- Au$_{3}$Ru [#221], keeping the RuPt$_{3}$ lattice: DFT-HSE06 softest optical mode frequency at q = 0 (negative if unstable) 122.4 cm⁻¹
- Ca$_{3}$SrGe$_{2}$O$_{8}$ [#6]: r²SCAN+rVV10 orientationally averaged effective hole mass (harmonic average) 2.267 mₑ
- Sn2S3Se [Ima2], -2% biaxial strain in the (001) plane: DFT-r2SCAN calculated lowest direct band-gap energy E$_{dir}$ 1.012 eV
- Ga$_{2}$InS$_{2}$Se [#8]: r²SCAN+D3(BJ) average distance from S to its 3 nearest neighbors 2.411 Å
- zirconium(IV) nitride (Zr$_{3}$N$_{4}$) [#166]: PET-OMAD-S (machine-learned potential) average lattice thermal conductivity at 300 K 7.610 W/m·K, lattice thermal conductivity κ$_{⊥}$ (normal to c) at 300 K 8.426 W/m·K, lattice thermal conductivity κ$_{L}$ along c at 300 K 5.978 W/m·K, isotropic average of the lattice thermal conductivity tensor at 300 K in the absence of isotopic disorder 7.708 W/m·K
- Ga$_{5}$P$_{4}$Sb [#119], keeping the In$_{5}$P$_{4}$Sb lattice: DFT-PBEsol (remark: without LO-TO splitting) highest phonon wavenumber at q = 0 (without LO–TO splitting) 285 cm⁻¹
- Cd4BeTe5 [R3m], -1% uniaxial strain along [0001]: DFT-r2SCAN calculated lowest direct band-gap energy E$_{dir}$ 1.434 eV
- WTaCN [#187]: TPSS average DOS within approximately ±0.2 eV of the Fermi level 0.176 states/eV per atom
- Ir$_{6}$CoFe$_{2}$ [#162], +3% isotropic strain within the (0001) plane: PBEsol+DMFT long-time d-shell moment in the paramagnet (maximum over sites) 2.125 Bohr magnetons, maximum equal-time d-shell moment 2.546 Bohr magnetons
- B4 magnesium selenide, +0.75% [1$\bar{1}$00] uniaxial strain: DFT-PBEsol calculated band gap 2.49 eV; vs experiment: unstrained MgSe (zinc blende, F-43m): band gap = 4.05 eV (300 K)
- Zn$_{2}$BeS$_{3}$ [#156], pressure: 1 GPa: DFT-r2SCAN volume 17.7 Å³/atom
- Mg6AlIn [P4/mmm]: OFR2 E$_{f}$ -0.05 eV per atom